Computed values

Task: estimate the rev-vdW-DF2 result for CuBr2 (C2/m) (remark: not checked against measurements; has imaginary modes; open d shells are described poorly without a U).
Answer: E_form (from solid Cu and Br₂ gas) -0.51 eV atom⁻¹

Task: estimate the r2SCAN+rVV10 result for Fe in place of Ti at the 180° domain wall on (100) in tetragonal BaTiO3 (with a and b clamped to SrTiO3, charge -1, defect at (0.5, 0.5, 0.5) of the non-polar parent's cell, one defect per 65 Å² of wall, wall moving held flat) (remark: not checked against measurements; uncorrected for its images' field, which can attract the wall).
Answer: Ea for the wall step through the defect, easier direction 0.169 eV, energy barrier for the DW to step through the point defect, hard direction of motion 0.169 eV, overall migration barrier of the domain wall past the defect in the easier direction 0.306 eV and maximum cumulative energy rise as the domain wall passes the defect, harder direction 0.306 eV

Task: estimate the rev-vdW-DF2 result for decomposition of adsorbed CC(O)CHCO to adsorbed OCCHCO and adsorbed atomic carbon on the Co(0001) surface (remark: not checked against measurements).
Answer: ΔE of reaction with adsorbates at infinite separation -0.10 eV

Task: estimate the ωB97M-V//PBE0-D3(BJ) result for the gas-phase reaction SiH3Me → SiH2 + CH4.
Answer: enthalpy change of the reaction at 298 K 218.6 kJ mol⁻¹, Gibbs free energy change of the reaction at 298 K and 1 bar 177 kJ mol⁻¹, Gibbs free energy change of the reaction at 500 K and 1 bar 150 kJ mol⁻¹ and Gibbs free energy change of the reaction at 700 K and 1 bar 123 kJ mol⁻¹

Task: estimate the B3LYP-D4/C-PCM result for the aqueous cleavage of the Si-H bond of Si(SiH3)3-H (a cluster model of silicon) by HF with acetic acid (3 further explicit waters, etchant at 1 mol/L, its parts already together, direct path with no adduct) (remark: this method missed its lab check).
Answer: free energy rise between the two structures that determine the ωB97M-V barrier (25 °C) 106.5 kJ mol⁻¹

Q: What does PBEsol on r2SCAN geometries give for Rh on Cu's site at the top of the slip by 1/6[11-2] on (111) in Cu (Fm-3m) (remark: not checked against measurements)?
A: The segregation energy at the site closest to the fault plane (negative = bound) is -0.001 eV and the E_seg at the most stable site near the fault, negative for binding is -0.007 eV.

Task: estimate the optB88-vdW on rev-vdW-DF2 geometries result for an ordered monolayer of the silanetriol C6H8O3Si (O-H* + R-Si(OH)3 → O-Si(OH)2R* + H2O, R = phenyl) on (101) face of α-cristobalite (SiO2) bearing 4.9 single silanol groups per square nanometre (2.45 molecules per nm², 1 per cell) (remark: not checked against measurements; the silanes aren't cross-linked).
Answer: energy change per molecule on reaction of the gas with the uncoated surface (negative if energy is released) -1.32 eV

Task: estimate the HISS result for hydrogen interstitial in low-density a-InGaZnO4 with a density of 5.53 g cm⁻³ (remark: a learned potential made the glass; not checked against measurements).
Answer: standard deviation over sites of the (+1/-1) transition level (only hydride configurations counted for charge -1) 0.22 eV

Q: What does binary-encounter-Bethe (BEB) theory on Hartree-Fock orbitals with an ωB97M-V threshold give for gaseous AlMe(vinyl) (name: methyl(vinyl)aluminium) (remark: not checked against measurements)?
A: The k_ion (Maxwellian electrons, kBT = 2 eV) is 9.5e-16 m³/s, the k_ion (Maxwellian electrons, kBT = 3 eV) is 4.9e-15 m³/s, the k_ion (Maxwellian electrons, kBT = 5 eV) is 2.3e-14 m³/s and the k_ion (Maxwellian electrons, kBT = 10 eV) is 9.7e-14 m³/s.

Task: estimate the DFT (LDA) result for the perovskite polymorph of LaAlO3 ((111) film at +2% biaxial strain, space group R-3c) (remark: not checked against measurements).
Answer: strain energy E_strain relative to the zero-stress cell 50.4 meV per formula unit and mean biaxial stress (negative if compressive) 8.0 GPa

Task: estimate the ωB97M-V//r2SCAN+rVV10 result for Hf(NMe2)4 adsorbed on a free monolayer of WS2 (coverage 0.72 per nm², intact) (remark: not checked against measurements).
Answer: adsorption energy, negative when adsorption is favourable -0.87 eV

Task: estimate the harmonic transition-state theory on r2SCAN+rVV10//rev-vdW-DF2 result for the reaction SiFCH3* → SiCH3* + F* on Ru/Si-terminated CsCl-type RuSi(110) (remark: the same calculation in rev-vdW-DF2 missed its lab check on barriers; no saddle, and the path may rise further).
Answer: log10(k1/s⁻¹), forward step, T = 200 °C 5.1, log10(k1/s⁻¹), forward step, T = 300 °C 6.5, log10(k1/s⁻¹), forward step, T = 400 °C 7.4 and 300 °C reverse rate constant per site at unit coverages, log10(k/s⁻¹) 12.2

Q: What does r2SCAN+rVV10 give for H2 adsorbed on bare WC(0001), ending in W (0.88 nm² cell) (remark: not checked against measurements)?
A: The molecular adsorption energy (negative if bound) is -0.54 eV.

Q: What does DFT-r2SCAN give for the asymmetric 85° grain boundary (3 2 -5)/(-2 1 -13) in D023 Al3Zr?
A: The largest interstitial void radius (void center to nearest nucleus) is 2.28 Å.

Task: estimate the r2SCAN+rVV10//rev-vdW-DF2 result for Rh(acac)3 on Rh(211) (acac: acetylacetonate) (remark: the same calculation in rev-vdW-DF2 missed its lab check; the slab's lower magnetic state isn't used).
Answer: surface binding energy of the adsorbate, Eb (negative if bound) -3.49 eV and formation energy ΔEf with respect to solid rhodium and gaseous CH4, H2O and H2 15.15 eV

Task: estimate the rev-vdW-DF2//r2SCAN+rVV10 result for the reaction O-H* + MoO2Cl2 → O-MoO2Cl* + HCl at a full inhibitor layer of trimethoxy(propyl)silane (bound by Si(nPr)(OMe)3 + H* → SiC5H13O2* + CH4O; 1.8 per nm²), less one molecule per cell, on TiN(111) surface with a full O monolayer at bulk-continuation N sites, one in three O present as O-H (1.62 nm² cell) (remark: not checked against measurements; from a constrained structure, not a true saddle; the products lie above the transition state).
Answer: energy of the transition state with respect to the separated reactants -0.52 eV and shift of the transition-state energy by the inhibitor, inhibited less uninhibited surface, each at its best site -0.33 eV

Q: What does DFT-r2SCAN give for the CTB on (10-11) in Os (#194) (remark: rough)?
A: The dilatation normal to the fault plane is 0.06 Å.

Task: estimate the r2SCAN ΔSCF on HSE06 geometries result for the mean line of the regular Zr atoms inside the amorphous Hf0.5Zr0.5O2 in a stack of Hf0.5Zr0.5O2/SiO2 (IL)/Si(001) (remark: one small model of the interface).
Answer: difference of the Zr 3d binding energy from that of gaseous ZrF4 (the solid's counted from the valence band maximum of Si, and the gas's from the vacuum level) -8.32 eV

Task: estimate the r2SCAN+rVV10//rev-vdW-DF2 result for the reaction Ta(N(CH3)2)2(NH2)* → Ta(N(CH3)2)2* + NH2* on N-terminated ε-TaN(10-11) (remark: this method puts whole depositions too far uphill).
Answer: ΔE of reaction with adsorbates at infinite separation -0.60 eV

Task: estimate the rev-vdW-DF2 on r2SCAN+rVV10 geometries result for the reaction Si-CH3 + CH3OH → Si-OCH3 + CH4 of one molecule with one Si-CH3 bond in organosilicate glass (SiCOH) with two methyl groups to three Si (modelled as Si27C18O45H54) (at one 1.83 Å bond picked as typical, with the attacked Si bonded to 3 O and 1 C, and the leaving C to 3 H and 1 Si at angles of 108°, 111° and 113° to the bond) (remark: the same calculation in r2SCAN+rVV10 missed its lab check on reaction energies; the glass is a bond-switching model).
Answer: ΔE_rxn (vs. free molecule + empty glass, by-product removed to the gas phase, negative = favourable) -1.17 eV

Task: estimate the detailed balance with unit sticking on rev-vdW-DF2 result for AlHBr2* on Al-terminated Al3Ta(110) (remark: this method missed its lab check on binding energies).
Answer: lg(k_des/s⁻¹) at T = 200 °C -6.9, lg(k_des/s⁻¹) at T = 300 °C -2.7 and lg(k_des/s⁻¹) at T = 400 °C 0.2

Q: What does a collision-limit estimate on PBE0-D3(BJ) give for the gas-phase reaction MoCp(CO)2(NO) → MoCp(CO)2 + NO (remark: not checked against measurements; a ground state's spin is unsure)?
A: The common logarithm of an upper bound on the high-pressure-limit rate constant in s⁻¹ at 200 °C is -18.2, the common logarithm of an upper bound on the high-pressure-limit rate constant in s⁻¹ at 300 °C is -11.7 and the common logarithm of an upper bound on the high-pressure-limit rate constant in s⁻¹ at 400 °C is -7.1.

Q: What does PW6B95-D3(BJ)//ωB97X-D3(BJ) give for the product complex of the gas-phase reaction Si(CH3)3(NHSi(CH3)3) + Si(OH)(OSiH3)3 → Si(CH3)3(OSi(OSiH3)3) + Si(CH3)3(NH2) (singlet; second reactant: a molecular model of a lone silanol; surface modeled: silica) (remark: not checked against measurements)?
A: The enthalpy relative to the separated reactants at 298 K is -95.7 kJ mol⁻¹.

Q: What does PBEsol ΔSCF on r2SCAN+rVV10 geometries give for an Al atom (in C2H6Al; bonded to 2 C, and to 2 O of the surface) of reacted AlMe2Cl (split into C2H6Al (on O) and Cl (on Zn)) on hydroxylated wurtzite ZnO(0001) (5.6 bridging OH/nm²) (coverage 0.92 per nm²) (remark: not checked against measurements; the slab has an unscreened polarization field; other products may be lower)?
A: The Al 2p3/2 core-level shift with respect to Al bound to 2 C and Cl in gaseous dimethylaluminum chloride is -4.50 eV.

Q: What does r2SCAN+rVV10 give for monoclinic (P21/c) HfO2 with Ce on 6.25% of the cation sites (clamped to the polar phase's (111) plane at +1% biaxial strain, in its own lowest orientation, one quasi-random Hf30Ce2O64 cell) (remark: not checked against measurements; the monoclinic phase is strongly distorted)?
A: The total energy relative to the ferroelectric orthorhombic (Pca2_1) film is 51.8 meV per formula unit.

Q: What does DFT (LDA) give for tetragonal (P42/nmc) HfO2 with In on 18.8% of the cation sites and compensating vacancies on 4.69% of the O sites (stress-free, one quasi-random Hf26In6O61 cell) (remark: not checked against measurements; the tetragonal cell is distorted, and is tetragonal only on average)?
A: The calculated VBM–CBM gap (counting any defect levels) is 3.01 eV.

Task: estimate the HSE06+D3(BJ)//r2SCAN+rVV10 result for a single Ta adatom on monolayer WSe2 (unreacted with the surface) (remark: the same calculation in r2SCAN+rVV10 missed its lab check; rests on an intact structure that is metastable against reacting with the surface).
Answer: atomic binding energy to the surface, referenced to the atom in vacuum (positive if bound) 1.98 eV

Q: What does scalar-relativistic PBE0 give for an isolated neutral Y–Bi atom pair (lowest electronic state found, spin-unrestricted) (remark: unlike r2SCAN's)?
A: The net number of unpaired electrons at 0.4 Å is 4.

Task: estimate the harmonic transition-state theory on r2SCAN+rVV10//rev-vdW-DF2 result for the reaction AlH3Cl* → AlH3* + Cl* on Al-terminated θ-CuAl2(001) (remark: the same calculation in rev-vdW-DF2 missed its lab check on barriers).
Answer: log10(k1/s⁻¹), forward step, T = 200 °C 8.8, log10(k1/s⁻¹), forward step, T = 300 °C 9.6, log10(k1/s⁻¹), forward step, T = 400 °C 10.2 and 300 °C reverse rate constant per site at unit coverages, log10(k/s⁻¹) 11.3

Task: estimate the PBE0-D3(BJ)/SMD//B3LYP-D4 result for the aqueous cleavage of the Si-N bond of Si(OPO(OH)2)(OH)2-NHSiH3 (a cluster model of nitride in phosphoric acid) by F⁻ (3 further explicit waters, etchant at 1 mol/L, associative path) (remark: this method missed its lab check).
Answer: Gibbs energy ΔG of the post-reactive complex relative to the reactants at infinite separation (25 °C) -76.5 kJ mol⁻¹

Q: What does transition-state theory on rev-vdW-DF2//r2SCAN+rVV10 give for the reaction Si-H* + aniline → Si-NHPh* + H2 on β-Si3N4(0001) with 6.0 Si-H and 6.0 NH per nm² (1.50 nm² cell, gas at 10 Pa) (remark: this method missed its lab check on sticking probabilities)?
A: The Arrhenius activation energy referenced to the adsorbed state at 250 °C is 2.14 eV, the log10[k(250 °C)/s⁻¹] for the adsorbed precursor state reacting is -8.5, the log10(k_−1/s⁻¹) for the reverse step at 250 °C is -11.9 and the log10 of the reaction probability at 250 °C is -20.7.

Q: What does HSE06 on r2SCAN geometries give for the stacking fault with Zhdanov notation (3,2) on (0001) in SiC (#186) (4H polytype, Zhdanov numbers counted towards the Si face, repeated every 53 Å)?
A: The calculated band gap reduction is 0.208 eV, the valence band maximum relative to that of the perfect crystal is 0.004 eV, the CBM shift relative to the perfect crystal is -0.204 eV and the calculated band gap of the unfaulted crystal is 3.139 eV.